First-principles data

When Au2ZnSiSe2Te2 [C2, monoclinic] is calculated with TASK, the computed bandgap energy is 2.0 eV. We ran DFT (PBEsol) on BeCdSSe [Pmm2, orthorhombic] and found that its computed bandgap energy is 1.5 eV. We ran sX-LDA on Rb2HgSe2 [I4/mmm, tetragonal] and found that its computed bandgap energy is 2.0 eV. When BaCu2As2 [P4/mmm, tetragonal] (fixed BaPd2As2 cell) is calculated with rev-vdW-DF2, the computed bandgap energy is 0.0 eV. When ordered InSiTe1.5S1.5 [Cm, monoclinic] is calculated with HSE06+D3(BJ), the computed bandgap energy is 1.3 eV. When Mg2OS [Pmmn] (+1.6% biaxial strain in the (001) plane, other dimensions held) is calculated with HSE06 hybrid DFT, the computed bandgap energy is 4.2 eV. We ran HSE06 hybrid DFT on RbNbTe3 [Cmc21, orthorhombic] and found that its computed bandgap energy is 0.0 eV. When ordered TlGaSTe0.5Se0.5 [Pm, monoclinic] is calculated with HSE06 hybrid DFT, the computed bandgap energy is 0.8 eV. When Ba2CdB2O6 [C2/m, monoclinic] (uniaxially strained by +3% along [010], zero transverse strain) is calculated with evGW0@r2SCAN, the computed bandgap energy is 5.5 eV. When ordered Mg0.5Cd0.5PbP2 [I-4, tetragonal] is calculated with HSE06 hybrid DFT, the computed bandgap energy is 0.7 eV. When Cs3RbPd2Te4 [C2] (at 2 GPa) is calculated with HSE06 hybrid DFT, the computed bandgap energy is 1.2 eV. When zinc-blende GaN [F-43m, cubic] (P = 12 GPa) is calculated with DSH, the computed bandgap energy is 3.8 eV. When GaN (zincblende, F-43m) at ambient pressure is measured, the band gap is 3.28 eV (0 K). We ran HSE06 hybrid DFT on BeAg2TiSe4 [I-4, tetragonal] (P = 1 GPa) and found that its computed bandgap energy is 2.0 eV. We ran M11-L on Li3TaSe4 [P-43m] (on the lattice of Li3VSe4) and found that its computed bandgap energy is 2.9 eV. We ran HSE06 hybrid DFT on PbBiO2F [P21/m] (+1.5% uniaxial strain along [001]) and found that its computed bandgap energy is 3.3 eV. We ran HSE06 hybrid DFT on LaPt2Al2 [P4/mmm, tetragonal] (fixed LaPt2Zn2 cell) and found that its computed bandgap energy is 0.0 eV.